Simulation summary

| Formula | Symmetry | System | Method | Remark | Substitution energy [eV] |
|---|---|---|---|---|---|
| InSe | Pmmn | Pb substituting for In (6-fold site), 1 in 12 | DFT (PBEsol) | - | -0.01 |
| M'-YTaO4 | P2/c | Mo substituting for Ta, 1 in 4 | DFT-LDA | doubtful: it includes the strain energy of another functional's geometry | 3.98 |
| NbSnPtS6 | P3m1 | chromium substituting for platinum, 1 of 4 replaced | rVV10 | - | -0.24 |
| chalcopyrite CuGaS2 | - | scandium substituting for copper, 1 of 10 replaced | r2SCAN+rVV10 | - | 0.18 |
| Pb2As3O6Br | P21/m | Si substituting for As (site 1 of 3), 1 in 12 | HSE06 hybrid DFT | - | -1.14 |
| Nb2MnPd | P4/mmm | Cu substituting for Pd, 1 in 8 | PET-OMat-S (machine-learned potential) | - | 1.01 |
| Ti5Te4 | I4/m | Li substituting for Ti (7-fold site), 1 in 15 | PET-OMat-S (machine-learned potential) | - | 0.06 |
| RuRh2Al3 | P4/mmm | indium substituting for aluminum (8-fold site), 1 of 12 replaced | PET-OMat-S (machine-learned potential) | - | 1.92 |